First-principles data

When a Cl atom (bonded to Ge, and to Hf of the surface) of intact adsorbed GeCl4 on amorphous HfO2 bearing 6.7 OH groups per square nanometer (coverage 0.84 per nm²) is calculated with PBEsol ΔSCF on r²SCAN+rVV10 geometries (remark: not checked against measurements; one small patch, and a learned potential made the glass; at best metastable, as a reacted form is lower), the Cl 2p3/2 binding energy minus that of Cl bonded to Ge in gaseous GeCl4 is -3.42 eV.
We ran r²SCAN ΔSCF on r²SCAN+rVV10 geometries on a Cl atom (bonded to Mo; Cl-Mo 2.29 Å) of intact adsorbed MoCl5 on Ir(111) surface with a 1/4 ML (2×2) oxygen overlayer in fcc hollow sites (coverage 0.98 per nm²) (remark: not checked against measurements; may be in another magnetic state; at best metastable, as a reacted form is lower; a bond of the surface opens) and found that its ΔBE(Cl 2p3/2) vs. Cl bonded to H in HCl(g) (adsorbate-free surface work function Φ added) is -4.63 eV, its Cl 2p3/2 BE shift, initial-state part (adsorbate-free surface WF added, reference: Cl bonded to H in gas-phase HCl) is -0.21 eV and its Cl 2p3/2 BE shift due to final-state effects, referenced to Cl bound to H in HCl vapor (WF of the adsorbate-free surface added to the BE) is -4.42 eV.